Computed values

According to r2SCAN+rVV10, SmYS₂I₂ (space group Pmm2) has an Y–S nearest-neighbor distance of 2.73 angstrom, a Sm–S nearest-neighbor distance of 2.75 angstrom, an Y–I nearest-neighbor distance of 3.04 angstrom and a Sm–I nearest-neighbor distance of 3.09 angstrom.

According to DFT-r2SCAN, Sc12C5N (space group C2/m) has a Sc–N nearest-neighbor distance of 2.26 angstrom and a Sc–C nearest-neighbor distance of 2.27 angstrom.

According to r2SCAN+U, Cs₄Rb₂ZnCoO₅ (space group Cm) has a Co–O nearest-neighbor distance of 1.82 angstrom, a Zn–O nearest-neighbor distance of 1.88 angstrom, a Rb–O nearest-neighbor distance of 2.74 angstrom and a Cs–O nearest-neighbor distance of 2.92 angstrom.

According to DFT-r2SCAN, NbRu₄Al₃ (space group Pmmm) has a Ru–Al nearest-neighbor distance of 2.57 angstrom and a Nb–Ru nearest-neighbor distance of 2.63 angstrom.

According to r2SCAN+rVV10, C₂₁H₁₄O₂S (space group P2₁) has a C–H nearest-neighbor distance of 1.08 angstrom, a C–O nearest-neighbor distance of 1.22 angstrom, a nearest-neighbour spacing d(C–C) of 1.37 angstrom and a C–S nearest-neighbor distance of 1.75 angstrom.

At the DFT-r2SCAN level, Zr₂Ti (space group Cmcm) shows a Zr–Ti nearest-neighbor distance of 2.99 angstrom and a nearest-neighbour spacing d(Zr–Zr) of 3.11 angstrom.

At the DFT-r2SCAN level, Bi₂HgPdO₆ (space group R3) shows a Pd–O nearest-neighbor distance of 1.99 angstrom, a Hg–O nearest-neighbor distance of 2.21 angstrom and a Bi–O nearest-neighbor distance of 2.30 angstrom.

At the DFT-r2SCAN level, Li₂La₃In₄ (space group C2/m) shows a Li–In nearest-neighbor distance of 2.89 angstrom and a La–In nearest-neighbor distance of 3.36 angstrom.

According to DFT-r2SCAN, Y3MgPd12 (space group P4/mmm) has a Mg–Pd nearest-neighbor distance of 2.77 angstrom, a nearest-neighbour spacing d(Pd–Pd) of 2.77 angstrom and an Y–Pd nearest-neighbor distance of 2.88 angstrom.

At the r2SCAN+rVV10 level, K3Dy3US8 (space group R-3m) shows a U–S nearest-neighbor distance of 2.72 angstrom, a Dy–S nearest-neighbor distance of 2.74 angstrom and a K–S nearest-neighbor distance of 3.18 angstrom.

According to DFT-r2SCAN, YbMgGa₄ (space group P6̄m2) has a nearest-neighbour spacing d(Ga–Ga) of 2.59 angstrom, a Mg–Ga nearest-neighbor distance of 2.86 angstrom and an Yb–Ga nearest-neighbor distance of 2.91 angstrom.

At the r2SCAN+U level, K₂CrCl₃F (space group Immm) shows a Cr–F nearest-neighbor distance of 1.99 angstrom, a Cr–Cl nearest-neighbor distance of 2.54 angstrom and a K–Cl nearest-neighbor distance of 3.13 angstrom.

At the DFT-r2SCAN level, Ru₅Al₆ (space group Immm) shows a Ru–Al nearest-neighbor distance of 2.53 angstrom.

According to r2SCAN+rVV10, C₂₂H₁₂F₈N₆NiO₂ (space group P1̄) has a Ni–N nearest-neighbor distance of 1.83 angstrom.

According to r2SCAN+rVV10, K₂Ca₂SbP (space group P4mm) has a Ca–P nearest-neighbor distance of 2.90 angstrom, a Ca–Sb nearest-neighbor distance of 3.11 angstrom, a K–Sb nearest-neighbor distance of 3.37 angstrom and a K–P nearest-neighbor distance of 3.41 angstrom.

According to r2SCAN+rVV10, Cs3LaPm2Te6 (space group C2/m) has a Pm–Te nearest-neighbor distance of 3.18 angstrom, a La–Te nearest-neighbor distance of 3.23 angstrom and a Cs–Te nearest-neighbor distance of 3.77 angstrom.

According to r2SCAN+rVV10, Rb₂BrF (space group P4/nmm) has a Rb–F nearest-neighbor distance of 2.57 angstrom and a Rb–Br nearest-neighbor distance of 3.46 angstrom.

At the DFT-r2SCAN level, Y3Ni5Si (space group Imma) shows a Ni–Si nearest-neighbor distance of 2.29 angstrom and an Y–Ni nearest-neighbor distance of 2.74 angstrom.

At the DFT-r2SCAN level, Y4ZnGa3 (space group P4/mmm) shows an Y–Ga nearest-neighbor distance of 3.08 angstrom and an Y–Zn nearest-neighbor distance of 3.08 angstrom.

At the DFT-r2SCAN level, Na2Ca3Ta2O9 (space group R32) shows a Ta–O nearest-neighbor distance of 1.90 angstrom, a Ca–O nearest-neighbor distance of 2.29 angstrom and a Na–O nearest-neighbor distance of 2.55 angstrom.

At the DFT-r2SCAN level, Mn₂CoIn (space group Imm2) shows a Mn–Co nearest-neighbor distance of 2.55 angstrom, a Co–In nearest-neighbor distance of 2.69 angstrom and a nearest-neighbour spacing d(Mn–Mn) of 2.70 angstrom.

According to r2SCAN+rVV10, Sn₂AsSe (space group R3̄m) has a Sn–As nearest-neighbor distance of 2.86 angstrom and a Sn–Se nearest-neighbor distance of 2.97 angstrom.

At the r2SCAN+rVV10 level, CsYGeI₆ (space group P312) shows a Ge–I nearest-neighbor distance of 2.99 angstrom, an Y–I nearest-neighbor distance of 3.02 angstrom and a Cs–I nearest-neighbor distance of 3.76 angstrom.

At the DFT-r2SCAN level, Sr₂CePuN₄ (space group P2/m) shows a Pu–N nearest-neighbor distance of 2.38 angstrom, a Ce–N nearest-neighbor distance of 2.42 angstrom and a Sr–N nearest-neighbor distance of 2.71 angstrom.